| compound | system | functional | remark | result |
|---|---|---|---|---|
| gaseous SiH2ClI | name: chloroiodosilane | r²SCAN-D4//ωB97X-D3(BJ) | this method's mean absolute error is over its lab check's limit | vertical ionization energy 9.79 eV |
| gaseous FeH | name: iron monohydride | B2GP-PLYP-D3(BJ)//ωB97X-D3(BJ) | not checked against measurements; spin-contaminated | vertical ionization energy 7.19 eV; adiabatic ionization energy 7.20 eV; vertical electron affinity 0.78 eV; adiabatic electron affinity 0.86 eV |
| gaseous BMe2(OCH2CF3) | name: dimethyl(2,2,2-trifluoroethoxy)borane | PBE0-D3(BJ)//ωB97X-D3(BJ) | not checked against measurements | vertical ionization energy 10.59 eV; adiabatic ionization energy 9.74 eV |
| gaseous SiCl2(OSiMe3) | name: dichloro(trimethylsiloxo)silicon | B2GP-PLYP-D3(BJ)//ωB97X-D3(BJ) | not checked against measurements | vertical ionization energy 8.60 eV; adiabatic ionization energy 6.93 eV; vertical electron affinity 1.33 eV; adiabatic electron affinity 2.46 eV; anion vertical detachment energy 3.47 eV |
| gaseous Re(NH2) | name: amidorhenium | r²SCAN-D4//ωB97X-D3(BJ) | not checked against measurements | vertical ionization energy 6.94 eV; adiabatic ionization energy 6.91 eV; vertical electron affinity 0.58 eV |
| gaseous PH2(SiMe3) | name: (trimethylsilyl)phosphine | ωB97M-V//ωB97X-D3(BJ) | not checked against measurements | vertical ionization energy 9.11 eV; adiabatic ionization energy 8.29 eV |
| gaseous HfCp(NH2)3 | name: triamido(cyclopentadienyl)hafnium | PBE0-D3(BJ)//ωB97X-D3(BJ) | not checked against measurements | vertical ionization energy 8.17 eV; adiabatic ionization energy 7.63 eV |
| gaseous GeH2Et2 | name: diethylgermane | PBE0-D3(BJ)//ωB97X-D3(BJ) | not checked against measurements | vertical ionization energy 9.66 eV; adiabatic ionization energy 8.82 eV |
| gaseous Sn(dmamp) | name: (1-dimethylamino-2-methyl-2-propoxo)tin | PBE0-D3(BJ)//ωB97X-D3(BJ) | not checked against measurements | vertical ionization energy 5.46 eV; adiabatic ionization energy 5.34 eV; adiabatic electron affinity (the anion is rearranged) 0.47 eV; anion vertical detachment energy (the anion is rearranged) 1.14 eV |
| gaseous NbO(OMe) | name: methoxooxoniobium | r²SCAN-D4//ωB97X-D3(BJ) | not checked against measurements | vertical ionization energy 7.17 eV; adiabatic ionization energy 6.94 eV; vertical electron affinity 0.76 eV |
| gaseous SbMe2 | name: dimethylantimony | r²SCAN-D4//ωB97X-D3(BJ) | not checked against measurements | vertical ionization energy 7.66 eV; adiabatic ionization energy 7.61 eV; vertical electron affinity 0.66 eV; adiabatic electron affinity 0.76 eV; anion vertical detachment energy 0.75 eV |
| gaseous Mg(NH2)(OiPr) | name: amido(isopropoxo)magnesium | PBE0-D3(BJ)//ωB97X-D3(BJ) | not checked against measurements | vertical ionization energy 8.38 eV; adiabatic ionization energy 8.41 eV; adiabatic electron affinity 0.45 eV; anion vertical detachment energy 1.06 eV |
| gaseous OsMe3 | name: trimethylosmium | PBE0-D3(BJ)//ωB97X-D3(BJ) | not checked against measurements | vertical ionization energy 7.15 eV; adiabatic ionization energy 7.06 eV; vertical electron affinity 0.61 eV; adiabatic electron affinity 0.69 eV; anion vertical detachment energy 0.67 eV |
| gaseous Cu(NHMe) | name: (methylamido)copper | B2GP-PLYP-D3(BJ)//ωB97X-D3(BJ) | not checked against measurements | vertical ionization energy 7.63 eV; adiabatic ionization energy 7.23 eV; vertical electron affinity 0.64 eV; adiabatic electron affinity 0.68 eV; anion vertical detachment energy 0.75 eV |
| gaseous Ir(acac)(CO)2 | name: (acetylacetonato)dicarbonyliridium | r²SCAN-D4//ωB97X-D3(BJ) | not checked against measurements | vertical ionization energy 8.16 eV; adiabatic ionization energy 8.13 eV; vertical electron affinity 0.38 eV; adiabatic electron affinity 0.75 eV; anion vertical detachment energy 0.89 eV |
| gaseous BH2F | name: fluoroborane | PBE0-D3(BJ)//ωB97X-D3(BJ) | - | vertical ionization energy 12.43 eV; adiabatic ionization energy 11.68 eV |
| gaseous OAc | name: the neutral radical of the acetato ligand | B2GP-PLYP-D3(BJ)//ωB97X-D3(BJ) | not checked against measurements | vertical ionization energy 11.36 eV; adiabatic ionization energy (the cation is rearranged) 7.62 eV; vertical electron affinity 2.50 eV; anion vertical detachment energy 3.68 eV |
| gaseous ZnCl2(NH3) | name: amminedichlorozinc | ωB97M-V//ωB97X-D3(BJ) | not checked against measurements | vertical ionization energy 10.69 eV; adiabatic ionization energy 9.91 eV; vertical electron affinity 0.06 eV; adiabatic electron affinity 0.45 eV; anion vertical detachment energy 1.73 eV |
| gaseous InMe2(GeH3) | name: (germyl)dimethylindium | PBE0-D3(BJ)//ωB97X-D3(BJ) | not checked against measurements | vertical ionization energy 8.62 eV; adiabatic ionization energy 7.75 eV; vertical electron affinity 0.16 eV; adiabatic electron affinity 0.73 eV; anion vertical detachment energy 1.45 eV |
| gaseous HfF(NH3) | name: amminefluorohafnium | PBE0-D3(BJ)//ωB97X-D3(BJ) | not checked against measurements | vertical ionization energy 5.92 eV; adiabatic ionization energy 5.87 eV; vertical electron affinity 0.17 eV |
| gaseous SiHBr2I | name: dibromoiodosilane | PBE0-D3(BJ)//ωB97X-D3(BJ) | - | vertical ionization energy 9.73 eV; adiabatic ionization energy 9.54 eV |
| gaseous Mo(OH)3 | name: trihydroxomolybdenum | B2GP-PLYP-D3(BJ)//ωB97X-D3(BJ) | not checked against measurements | vertical ionization energy 8.31 eV |
| gaseous InBr3(py) | name: tribromo(pyridine)indium | r²SCAN-D4//ωB97X-D3(BJ) | not checked against measurements | vertical ionization energy 9.13 eV; adiabatic ionization energy 8.85 eV; vertical electron affinity 0.94 eV; adiabatic electron affinity 1.45 eV; anion vertical detachment energy 1.75 eV |
| gaseous Hf(NMe2) | name: (dimethylamido)hafnium | r²SCAN-D4//ωB97X-D3(BJ) | not checked against measurements | vertical ionization energy 5.97 eV; adiabatic ionization energy 5.88 eV |
| gaseous tBuCHO | name: 2,2-dimethylpropanal | ωB97M-V//ωB97X-D3(BJ) | - | vertical ionization energy 9.66 eV; adiabatic ionization energy 9.35 eV |
| gaseous Ti(tBu)Cl3 | name: (tert-butyl)trichlorotitanium | PBE0-D3(BJ)//ωB97X-D3(BJ) | not checked against measurements | vertical ionization energy 9.07 eV; vertical electron affinity 1.66 eV; adiabatic electron affinity 2.16 eV; anion vertical detachment energy 2.54 eV |
| gaseous YCl3(OH2) | name: aquatrichloroyttrium | ωB97M-V//ωB97X-D3(BJ) | not checked against measurements | vertical ionization energy 11.10 eV; adiabatic ionization energy 10.03 eV; vertical electron affinity 0.41 eV; adiabatic electron affinity 0.73 eV; anion vertical detachment energy 1.36 eV |
| gaseous Fe(NO)2 | name: dinitrosyliron | r²SCAN-D4//ωB97X-D3(BJ) | not checked against measurements; not a one-electron transition, so may not be a spectrum's first strong band | vertical ionization energy 9.19 eV |
| gaseous AlCl(OtBu) | name: (tert-butoxo)chloroaluminium | B2GP-PLYP-D3(BJ)//ωB97X-D3(BJ) | not checked against measurements | vertical ionization energy 8.29 eV; adiabatic ionization energy (the cation is rearranged) 7.00 eV; vertical electron affinity 1.30 eV; adiabatic electron affinity 1.83 eV; anion vertical detachment energy 2.37 eV |
| gaseous SbF2Br | name: bromodifluoroantimony | B2GP-PLYP-D3(BJ)//ωB97X-D3(BJ) | not checked against measurements | vertical ionization energy 11.03 eV; adiabatic ionization energy 10.60 eV; vertical electron affinity 0.24 eV; adiabatic electron affinity 1.53 eV; anion vertical detachment energy 3.27 eV |
| gaseous InCl(NMe2)2 | name: chlorobis(dimethylamido)indium | ωB97M-V//ωB97X-D3(BJ) | not checked against measurements | vertical ionization energy 7.98 eV; adiabatic ionization energy 7.55 eV; adiabatic electron affinity 1.27 eV; anion vertical detachment energy 2.38 eV |
| gaseous AlH(PH3) | name: hydrido(phosphine)aluminium | B2GP-PLYP-D3(BJ)//ωB97X-D3(BJ) | not checked against measurements | vertical ionization energy 7.27 eV; adiabatic ionization energy 6.81 eV; vertical electron affinity 0.11 eV; adiabatic electron affinity 0.22 eV; anion vertical detachment energy 0.35 eV |